Calculated properties

| Compound | Symmetry | observed | Theory | Result |
|---|---|---|---|---|
| mercury dichloride | Pnma | band gap 4.4 eV | r2SCAN + SOC | r2SCAN E_g w/ SOC 3.19 eV |
| Y2ZrIr2In3 | Amm2 | - | r2SCAN | DOS at E_F 0.53 per eV per atom |
| Li8CoO6 | P63cm | - | HSE06 | calculated minimum vertical gap between the valence and conduction bands 2.68 eV |
| Ba6N3Se | P21/m | - | r2SCAN+rVV10 | Ba 5p orbital occupancy per atom 5.9; Ba 5p-band center vs. E_F (occupied states) -13.52 eV; N 2p orbital occupancy per atom 4.7; N 2p-band center vs. E_F (occupied states) -1.57 eV; Se 4p orbital occupancy per atom 5.3; Se 4p-band center vs. E_F (occupied states) -2.99 eV |
| MnSn2S3 | Pnma | - | r2SCAN+rVV10 shifted to the HSE06 gap | RI at 589 nm (along a) 4.02; refractive index for 589 nm light polarised parallel to the b-axis 4.04; index of refraction along c at a wavelength of 589 nm 3.38 |
| Bi2O2(BO3) | Cmc21 | - | r2SCAN | magnitude of e²qQ/h at the B site 3.09 MHz; highest nuclear quadrupole resonance frequency of boron 1.55 MHz |
| TmNiC2 | Amm2 | - | r2SCAN | reflectance dip wavelength 420 nm; reflectance at the dip 31 % |
| C12H13CuNO3 | P-1 | - | HSE06 | maximum absolute local magnetic moment on Cu (atomic-sphere integration) 0.74 μ_B |
| Zr2Ir2In | P4/mbm | - | r2SCAN | unscreened Drude plasma energy 4.24 eV; unscreened plasma energy (minimum over polarisation directions) 4.09 eV; lowest plasmon excitation energy 13.92 eV; solar absorptance of an opaque sample 41 %; daylight transmittance of a 10 nm film 24 %; width of the hyperbolic region 0.00 eV |
| Y(SeO3)F | P21/c | - | r2SCAN | G 45.4 GPa; Young's modulus E 112 GPa; Poisson coefficient 0.23; ρ 4.82 g cm⁻³; bulk modulus of elasticity 66.3 GPa; universal anisotropic index 0.68 |
| RbKCdF4 | I4mm | - | HSE06 | calculated band gap E_g 5.9 eV |
| ZrPt6Cu5 | Cmmm | - | r2SCAN | unscreened Drude plasma energy 5.26 eV; unscreened plasma energy (minimum over polarisation directions) 4.75 eV; localized surface plasmon resonance quality factor −ε_1/ε_2 at 633 nm 0.14; solar absorptance of an opaque sample 37 %; daylight transmittance of a 10 nm film 21 %; width of the hyperbolic region 0.00 eV |
| CdGa2Se2S2 | C2 | - | r2SCAN+rVV10 | effective mass of electrons at an angle of 14° to the crystallographic c axis 0.19 mₑ; conduction-band effective mass 14° off the bc-plane normal 0.20 mₑ; electron effective mass along b 0.26 mₑ |
| K5TaO5 | C2/c | - | r2SCAN + SOC | spin splitting ΔE_VB 0.00 meV; VB spin-splitting coefficient α 0.00 eV Å; conduction-band spin splitting 0.00 meV; k-linear conduction-band spin-splitting coefficient 0.00 eV Å |
| Rb2BiPuS4 | P2/m | - | r2SCAN+rVV10 | heat of formation -1.4 eV atom⁻¹ |
| V2Ru3Pt | I41/amd | - | r2SCAN | reflectivity (450 nm) 67 %; reflectivity (550 nm) 66 %; reflectivity (633 nm) 67 %; reflectivity (650 nm) 67 % |